Computed values

Mo (space group Im-3m), free-standing 1.71 nm diameter [110] nanowire, 65 atoms per repeat, 300 K, current along the wire by PBEsol on rescaled r2SCAN geometries (remark: not checked against measurements; the k-mesh may miscount a channel) => G_ball 13.0 G₀, conductance per unit cross-section in the ballistic limit 0.447 ×10¹⁵ S/m², ballistic conductance per area normalized to the bulk value 0.362, conductivity normalised by its bulk value at the same constant τ 0.116
CCCHCC* → CCCCC* + H* on Al/Co-terminated CoAl(110) by RPBE//rev-vdW-DF2 (remark: not checked against measurements) => reaction energy E_rxn, non-interacting separate adsorbates 0.85 eV
otherwise clean Si(001)-2×1, band of the Ge-Cl stretch of Cl bonded to Ge (one mode per cell) at the reacting site before the step Cl* + H* → HCl(g) (at neighbouring atoms of two dimers in one row (Ge-Cl and Ge-H)), 2.4 nm² cell by DFT (PBEsol) => vibrational frequency in the harmonic approximation 364 1/cm
a-In–Ga–Zn–O with cation ratio In:Ga:Zn = 2:2:1, O atom (of a hydroxyl; neighbours Ga at 1.92 Å (which has 5 O), Zn at 2.00 Å (4 O); H at 0.995 Å; 1.0 Å from the defect) at interstitial H (charge +1; as a hydroxyl; nearest metals Ga at 2.3 Å, Zn at 2.5 Å, Zn at 2.9 Å, In at 3.0 Å and In at 3.1 Å), smeared by 1 eV, energy axis anchored to the peak position measured for ZnO by LAK with a full core hole on r2SCAN geometries (remark: not checked against measurements; a learned potential made the glass) => O K-edge absorption intensity at the top of peak 1 of 3 (as a cross section) 1.23 Mb, maximum cross-section σ_max of O K-edge absorption peak 2 of 3 1.33 Mb, O K-edge absorption cross section at the 3rd of 3 peaks 0.36 Mb